Computed values

## Ge6 Ta2 W1(001) surface in #21, 6.7 Å thick film
SCAN+rVV10 results
remark: doubtful: it includes the strain energy of another functional's geometry
surface energy γ: 2.07 J m-2

## Bi1 Sb3 Te6 in #6
PET-OMat-S+D3(BJ) (machine-learned potential) results
remark: without LO-TO splitting
highest phonon wavenumber at q = 0 (without LO–TO splitting): 159 cm^-1

## Cl5 Cs2 F1 Tc1 in #107
r²SCAN+SOC results
formation energy from the elements: -1.72 eV/atom

## Ta3W2Ru in P4/mmm
r2SCAN meta-GGA results
unit cell dimension a: 3.199 Å
c: 9.657 Å

## Al1 Ga2 Rh4 Y1 in #166, Rh_Ga^0 defect, supercell size: 32 atoms, reference: pure elements
DFT (PBEsol) results
defect formation energy: 1.81 eV

## SrGa4O7 in C2/c, Sc substituting for Ga (site 2 of 2), 1 in 8
r2SCAN meta-GGA results
substitution energy E_sub: -3.53 eV

## BaIrSbO6 in P312, (11-20) surface, 10.6 Å film
r2SCAN meta-GGA results
surface energy γ: 0.94 J m-2

## La1 O4 P1 in #180, Ge_P defect, 1/6 substitution
DD-r²SCANH results
net μ_spin per cell: 1 Bohr magnetons
maximum atom-resolved spin moment: 0.225 Bohr magnetons

## Al1 In1 Pd1 Pt5 in #71
r2SCAN meta-GGA results
formation energy from the elements: -0.55 eV/atom

## Nb2Co7, (001) film, about 12 Å thick, with Ni for the outermost Co
HSE12s results
calculated band gap Eg: 0.00 eV

## Ge1 Te4 Ti1, Te_Ti^0 defect in a sheet, supercell size: 36 atoms
r²SCAN+D3(BJ) results
remark: doubtful
conduction band minimum below the vacuum level: 4.07 eV

## Al1 As3 In2(110) surface in #36, 8.2 Å thick film
HSE06 hybrid DFT results
mean distance to the closest neighbouring atom: 2.498 Å
height difference between the highest and lowest nuclei in the film: 7.824 Å
shortest interatomic contact: 2.405 Å